We ran r²SCAN+SOC on the (001) surface of NaTl (Fd-3m) (9.6 Å film) (remark: doubtful) and found that its density of states within about 0.2 eV of the Fermi energy is 0.470 states/eV per atom. We ran PBE on the (0001) surface of D019 Ti₃Sn (9.4 Å thick film) and found that its density of states within about 0.2 eV of the Fermi energy is 1.482 states/eV per atom. We ran PBEsol on the (10-10) surface of RhCo (R-3m) (5.3 Å film) and found that its density of states within about 0.2 eV of the Fermi energy is 1.614 states/eV per atom, its degree of spin polarisation around EF is -36.25 % and its highest spin magnetic moment among all atomic sites is 2.038 μB. When the (001) surface of tetragonal iron tellurate (No. 136) (13.4 Å thick film) is calculated with PBE+U (remark: not the ground state; doubtful), the density of states within about 0.2 eV of the Fermi energy is 0.222 states/eV per atom and the degree of spin polarisation around EF is -2.98 %. We ran LDA on the (0001) surface of α-Zr (P63/mmc) (12.8 Å film) and found that its density of states within about 0.2 eV of the Fermi energy is 1.253 states/eV per atom. When the (11-20) surface of hexagonal tungsten mononitride (No. 187) (4.3 Å thick film) is calculated with PBE, the density of states within about 0.2 eV of the Fermi energy is 0.670 states/eV per atom. We ran PBE on the (100) surface of tetragonal As1 Mn1 W1 (No. 129) (7.5 Å thick film) (remark: doubtful) and found that its density of states within about 0.2 eV of the Fermi energy is 1.143 states/eV per atom. When tetragonal Co1 Ni1 Si4 (No. 123) is calculated with WC, the density of states within about 0.2 eV of the Fermi energy is 0.184 states/eV per atom. We ran LDA on the (001) surface of orthorhombic Bi2 Ca1 (No. 63) (9.0 Å thick film) and found that its density of states within about 0.2 eV of the Fermi energy is 0.501 states/eV per atom. We ran PBE+D4 on the (001) surface of pyrite-type gold diantimonide (13.3 Å thick film) and found that its density of states within about 0.2 eV of the Fermi energy is 0.382 states/eV per atom. We ran PBEsol on the (111) surface of CaF2-type cobalt disilicide (15.3 Å thick film) and found that its density of states within about 0.2 eV of the Fermi energy is 0.475 states/eV per atom. When the (11-20) surface of hexagonal Al1 V1 (No. 187) (4.1 Å thick film) is calculated with PBEsol, the density of states within about 0.2 eV of the Fermi energy is 0.984 states/eV per atom. We ran PBEsol on the (010) surface of orthorhombic Cu2 Ni1 (No. 71) (5.4 Å thick film) (remark: doubtful) and found that its density of states within about 0.2 eV of the Fermi energy is 1.023 states/eV per atom. When hexagonal hafnium disulfide (No. 194) is calculated with LDA (remark: doubtful), the density of states within about 0.2 eV of the Fermi energy is 0.186 states/eV per atom. When the (100) surface of D023 ZrAl3 (I4/mmm) (8.0 Å film) is calculated with r2SCAN, the density of states within about 0.2 eV of the Fermi energy is 0.498 states/eV per atom. We ran PBE on the (11-20) surface of rhombohedral Bi1 Ga2 Sb1 (No. 160) (6.7 Å thick film) (remark: doubtful) and found that its density of states within about 0.2 eV of the Fermi energy is 0.091 states/eV per atom.